First-principles data

tetragonal Hf₂N₂O [I4/mmm], at 4.5 GPa / HSE06@PBE / theoretical smallest direct gap 3.521 eV
tausonite (TiSrO₃), +2.4% uniaxial strain along [111] / GW (G₀W₀@LDA) / theoretical smallest direct gap 3.691 eV [measured: unstrained TiSrO3 (cubic perovskite, Pm-3m): smallest direct gap = 3.75 eV]
monoclinic AlGaIn₂P₄ [Cm], -2% biaxial strain in the (001) plane / r²SCAN / d_max from Ga to its first coordination shell 2.373 Å / ε⊥ (normal to the (001) plane) 1.659 %
beta-PbF₂, +2.4% biaxial strain in the (001) plane, other dimensions held / WC+SOC (remark: doubtful) / hole conductivity effective mass (directional harmonic mean) 5.418 m₀